Calculated properties

* cyclo[CH$_2$CH$_2$CH$_2$CH$_2$CH$_2$CH$_2$] on Si-terminated tetragonal WSi$_2$(112): rev-vdW-DF2 (remark: this method missed its lab check) adsorption energy (negative if bound) -0.46 eV, formation energy (against CH4(g) and H2(g)) 3.35 eV
* hydroxylated monoclinic HfO$_2$($\bar{1}$11) surface (2.3 terminal OH/nm², 2.3 bridging OH/nm²), surface Hf atom (bonded to 6 O, and to O of the adsorbate; 1.9 Å below the adsorbate-free surface's top heavy atom; one of 2 alike) beside intact adsorbed CoCp(CO)2, coverage 0.76 per nm²: HSE06 ΔSCF on r2SCAN+rVV10 geometries (remark: its lab check passed, but had no case like this; a bond of the surface opens; less sure, as electrons probably drifted into a level that the hole pulls down; less sure for a transition metal in a compound) core-level Hf 4f7/2 binding-energy shift (relative to the substrate's own line) 0.17 eV
* PH_ads → H_ads + P_ads on the (0001) surface of ruthenium: harmonic transition-state theory on rev-vdW-DF2 (remark: this method missed its lab check on barriers) log10 of the forward rate constant in s⁻¹ (200 °C) 12.5, log10 of the forward rate constant in s⁻¹ (300 °C) 12.7, log10 of the forward rate constant in s⁻¹ (400 °C) 12.8, log10 of the backward rate constant in s⁻¹ (300 °C, per site at unit coverages) 7.3
* zinc-blende AlP (F-43m), H on P's site, charge +2, H relaxed off the site, no free-carrier scattering, 1e20 defects/cm³: PBEsol (partly with r2SCAN force constants) + T-matrix and Boltzmann transport (remark: the same calculation in r2SCAN missed its lab check on dopants that give free carriers) mean phonon-defect scattering rate from the mass change alone (1 THz) 0.048 ns⁻¹, mean phonon-defect scattering rate from the mass change alone (1.5 THz) 0.25 ns⁻¹, mean phonon-defect scattering rate from the mass change alone (2 THz) 0.83 ns⁻¹, mean phonon-defect scattering rate from the mass change alone (3 THz) 5.8 ns⁻¹, mean phonon-defect scattering rate from the mass change alone (4 THz) 23 ns⁻¹, mean phonon-defect scattering rate from the mass change alone (6 THz) 86 ns⁻¹
* a-TiO$_2$ with a surface OH coverage of 4.1 per nm², reaction C4H12NOSi* + H* → C4H13NOSi at a full inhibitor layer of bis(dimethylamino)dimethylsilane (bound by SiMe2(NMe2)2 + H* → SiC4H12N* + C2H7N; 2.0 per nm²), 1.46 nm² cell: rev-vdW-DF2//r2SCAN+rVV10 (remark: r2SCAN+rVV10 missed its lab check on layers' densities and losses; one patch of a glass that a learned potential made) reaction energy (to the adsorbed products) 0.06 eV, reaction energy (to the separated products) 1.26 eV, desorption energy of the gaseous product 1.20 eV
* surface reaction SiN(ads) → N(ads) + Si(ads) on Al/Rh-terminated RhAl(110): RPBE//rev-vdW-DF2 (remark: only an estimate, as no saddle converged) activation barrier from the adsorbed reactant 1.23 eV
* gaseous GeCl2(OiPr)⁺, cation of: dichloro(isopropoxo)germanium: ωB97M-V//ωB97X-D3(BJ) (remark: the ion is at best metastable) ground-state spin multiplicity 1
* bare GaN(10-10), Cl atom (in Cl2MoO2; bonded to Mo, and to Ga of the surface) of reacted MoO2Cl2 (split into ClMoO2 (on Ga and N) and Cl (on Ga)), coverage 1.01 per nm²: r2SCAN on r2SCAN+rVV10 geometries (remark: other products may be lower) Bader charge of Cl (ground state) -0.61 e, Bader charge of Cl (with the core hole, counting its charge) 0.07 e, adsorbate's gain of Bader electrons with the core hole (which overstates the charge transfer) 0.26